DFT results

r2SCAN run on Sc6Ni2In (Immm), (101) surface, no spin finished: surface energy σ = 1.4 J/m2